Calculated properties

At the r²SCAN+rVV10 level, gold indium selenide (AuIn5Se8) (C2, No. 5) shows an energy separation ΔE to the next valence band of 0.08 eV.

According to DFT (r2SCAN), ScCa2SbO6 (P21/c, No. 14) has an energy separation ΔE to the next valence band of 0.00 eV.